When the O-Ti pair (O_i–Ti_Hf) in ferroelectric orthorhombic HfO2 (charge -1, spin 1/2, about C1 symmetry, nucleus: Hf with 7 O at 2.06 to 2.23 Å, 2.06 Å from the atom with the most spin) is calculated with HSE06 (remark: this charge is never the stable one; the electron may be partly the host's own; the isotropic part lacks core polarization), the principal ¹⁷⁷Hf hyperfine value (smallest in size) is -9.69 MHz, the principal ¹⁷⁷Hf hyperfine value (middle in size) is -9.94 MHz and the principal ¹⁷⁷Hf hyperfine value (largest in size) is -11.1 MHz. When the H-La pair (H_i–La_Hf) in hafnon (HfSiO4) (charge +2, spin 1, about C1 symmetry, nucleus: Hf with 8 O at 2.03 to 2.30 Å, 2.09 Å from the atom with the most spin) is calculated with HSE06 (remark: the defect's images may have set the spin's place; the isotropic part lacks core polarization), the principal ¹⁷⁷Hf hyperfine value (smallest in size) is -8.43 MHz, the principal ¹⁷⁷Hf hyperfine value (middle in size) is -8.92 MHz and the principal ¹⁷⁷Hf hyperfine value (largest in size) is -9.60 MHz. We ran HSE06 on the Zn-Hf pair (Zn_In–Hf_In) in bixbyite In2O3 (charge +1, spin 1/2, on the In site with 6 O at a mean 2.19 Å and the In site with 6 O at a mean 2.19 Å, about C1 symmetry, nucleus: Hf with 6 O at 2.04 to 2.20 Å, part of the defect, 5.07 Å from the atom with the most spin) (remark: a lower, rearranged state exists; the isotropic part lacks core polarization) and found that its principal ¹⁷⁷Hf hyperfine value (smallest in size) is -0.24 MHz, its principal ¹⁷⁷Hf hyperfine value (middle in size) is -0.36 MHz and its principal ¹⁷⁷Hf hyperfine value (largest in size) is -0.43 MHz.